DFT results

1. Al2O3 (R-3), neutral Al vacancy (site 3 of 3), 40-atom cell, O-rich: DFT (PBE) (remark: doubtful: it includes the strain energy of another functional's geometry) E_form 3.45 eV